First-principles data

| Formula | Space group | System | Theory | Result |
|---|---|---|---|---|
| Ni2GaO4 | No. 227 | temperature: 1600 | PET-OMat, by classical dynamics at 300 K | linear thermal expansion at 300 K in dynamics under a universal potential 10.2 10⁻⁶/K |
| Mg6GaSn2 | P-62m | - | OFR2 | density 3.82 g/cm³ |